Computed values

Compound	Space group	System	Method	Remark	Surface energy γ [J/m2]
hexagonal Zr2Hf(11-20) surface	P6/mmm, #191	slab thickness = 9.9 Å	DFT-HSE06	doubtful: it includes the strain energy of another functional's geometry	2.02
trigonal Cu2CaSrP2(11-20) surface	P-3m1, #164	slab thickness = 4.0 Å	DFT-HSE06	doubtful: it includes the strain energy of another functional's geometry	0.96
monoclinic AuLiP2(010) surface	C2/m, #12	slab thickness = 11.3 Å	DFT (LDA)	doubtful: it includes the strain energy of another functional's geometry	1.06
La2Cu2O5	C2/m	(100) surface, 12.2 Å film	OFR2	doubtful: it includes the strain energy of another functional's geometry	0.62
orthorhombic Ga2Ru(001) surface	Fddd, #70	slab thickness = 8.7 Å	DFT-r2SCAN	-	1.81
monoclinic Co2Mn3(001) surface	C2/c, #15	slab thickness = 8.7 Å	PET-OMat-S (machine-learned potential)	-	3.02
Ag8In2Sn	C2/m	(110) surface, 8.1 Å film	PET-MAD-S 1.6 (machine-learned potential)	-	0.88
CdHgZnS3	P21	(100) surface, 12.0 Å film	DFT (LDA)	doubtful: it includes the strain energy of another functional's geometry	0.43
tetragonal AlZnCuNi(110) surface	P4mm, #99	slab thickness = 8.2 Å	DFT-PBEsol	-	1.57
TaNb10	C2/m	(001) surface, 14.1 Å film	PET-MAD-S 1.6 (machine-learned potential)	-	2.47
orthorhombic GaCsP(100) surface	Immm, #71	slab thickness = 3.8 Å	DFT-r2SCAN	-	0.48
ZrTiCu	P4/nmm	(100) surface, 7.6 Å film	DFT-r2SCAN	-	2.12
CoNi4	I4/m	(001) surface, 5.2 Å film	DFT-PBEsol	-	2.75
orthorhombic ordered Ge2.5Si1.5C(100) surface	Imm2, #44	slab thickness = 3.6 Å	DFT-PBEsol	-	0.96
triclinic ordered TiTa0.5Nb1.5(100) surface	P-1, #2	slab thickness = 10.4 Å	vdW-DF-cx	doubtful: it includes the strain energy of another functional's geometry	2.79
tetragonal Sn2Mg2Ba(100) surface	P4/nmm, #129	slab thickness = 9.7 Å	DFT-r2SCAN	-	0.71
trigonal IrLaSbO6(11-20) surface	P312, #149	slab thickness = 5.3 Å	DFT-PBEsol	-	1.20
monoclinic Pt2Co5(100) surface	C2/m, #12	slab thickness = 8.0 Å	DFT-PBEsol	-	2.84
orthorhombic Bi2MgBa2(110) surface	Cmc2_1, #36	slab thickness = 9.6 Å	DFT-PBEsol	-	0.67
tetragonal InFeHf2(110) surface	P4/mmm, #123	slab thickness = 4.3 Å	DFT-PBEsol	-	1.53
IrCo	R-3m	(0001) surface, 8.3 Å film	DFT-HSE06	doubtful: it includes the strain energy of another functional's geometry	1.39
rhombohedral AcCsSSe(11-20) surface	R3m, #160	slab thickness = 4.5 Å	sX-LDA	doubtful: it includes the strain energy of another functional's geometry	0.52
MoCuO4-III(010) surface	-	slab thickness = 9.7 Å	DFT-HSE06	not the ground state	0.62
Pd2In	C2/m	(110) surface, 7.4 Å film	DFT-PBEsol	-	1.60
trigonal Cu2Ag(11-20) surface	P-3m1, #164	slab thickness = 5.4 Å	PET-MAD-S 1.6 (machine-learned potential)	-	1.37
hexagonal Au3Co2Hf3(10-10) surface	P-62m, #189	slab thickness = 12.0 Å	vdW-DF-C09	doubtful: it includes the strain energy of another functional's geometry	2.87
monoclinic InCuY4(010) surface	P2_1/m, #11	slab thickness = 7.0 Å	r²SCAN+SOC	doubtful: it includes the strain energy of another functional's geometry	1.09
trigonal In2Cu3(0001) surface	P-3m1, #164	slab thickness = 16.1 Å	DFT-r2SCAN	-	1.06
tetragonal Pd2RhV2(110) surface	I4/mmm, #139	slab thickness = 5.7 Å	DFT-PBEsol	-	2.55
HgSnS	P3m1	(11-20) surface, 7.9 Å film	HSE12	doubtful: it includes the strain energy of another functional's geometry	0.02
monoclinic Ba2N2At(010) surface	C2/c, #15	slab thickness = 6.6 Å	DFT-PBEsol	-	0.41
hexagonal Cu4Ti3Ge2(10-10) surface	P-62m, #189	slab thickness = 21.2 Å	DFT-r2SCAN	-	2.03